DFT results

r2SCAN+SOC gives a Hᵢ⁰ center in InSc₂YN in P4/mmm (30-atom cell) a mean density of states in a window of roughly ±0.4 eV centred on E_F of 0.445 states/eV per atom. MS1 gives Ti4Zr2C5 in R-3m a mean density of states in a window of roughly ±0.4 eV centred on E_F of 0.455 states/eV per atom. r2SCAN gives a Va_{Pt}⁰ center (next to 2 Si) in Pt₅Y₂Si₂ in P4/mmm (36-atom cell) a mean density of states in a window of roughly ±0.4 eV centred on E_F of 0.360 states/eV per atom. WC gives YLa₁₇Mg₉ in I4mm a mean density of states in a window of roughly ±0.4 eV centred on E_F of 1.236 states/eV per atom. PBEsol predicts that a Ni_{Pd} center in lead palladium oxide (PbPdO₂) in Imma (1 in 8) has a mean density of states in a window of roughly ±0.4 eV centred on E_F of 0.124 states/eV per atom. HSEsol predicts that Sn₂Zn₂Ba₃ in C2/m has a mean density of states in a window of roughly ±0.4 eV centred on E_F of 0.468 states/eV per atom. HSE03 predicts that Ni₅MgP₂ in Immm has a mean density of states in a window of roughly ±0.4 eV centred on E_F of 0.407 states/eV per atom. HSE12 predicts that a Zr_{Zn}⁰ center in Zn₄MoZr in F4̄3m (24-atom cell) (remark: doubtful: the average over energy may be far from the value at the Fermi level itself, and can even change the other way) has a mean density of states in a window of roughly ±0.4 eV centred on E_F of 0.348 states/eV per atom. PBEsol predicts that a Va_{Ti}⁰ center in TiHfN₂ in I4₁/amd (32-atom cell) has a mean density of states in a window of roughly ±0.4 eV centred on E_F of 0.350 states/eV per atom. optB86b-vdW gives AgCoRu₆ in P4/mmm a mean density of states in a window of roughly ±0.4 eV centred on E_F of 1.331 states/eV per atom. r2SCAN gives a Sn_{Ag}⁰ center in SnAg₃ in P6₃/mmc (24-atom cell) a mean density of states in a window of roughly ±0.4 eV centred on E_F of 0.262 states/eV per atom. PBEsol predicts that a Geᵢ⁰ center in Sn₃Ge₂Si₃ in P3m1 (32-atom cell) has a mean density of states in a window of roughly ±0.4 eV centred on E_F of 0.293 states/eV per atom.